DFT results

The removal of one surface atom as PdBr2(g) on Br-adsorbed Pd(111) (θ = 3.8 Br/nm², initially adsorbate-free surface) (surface unit cell of 0.79 nm²) was studied in r2SCAN+rVV10 (remark: not checked against measurements; an upper bound; its electronic state is in doubt; r2SCAN+rVV10's magnetism here may be an artefact), where its removal energy (at the easiest site found, with any ligands taken from the surface) equals 6.36 eV. Within DFT-r2SCAN, Ru segregated at the Σ7 (321)[-111] symmetric tilt grain boundary in fcc Rh (replacing Rh at the most compressed boundary site, coverage of one solute atom per 0.81 nm²) (remark: this method missed its lab check) is found to have a segregation energy from a substitutional site in bulk Rh (negative if bound) of -0.05 eV.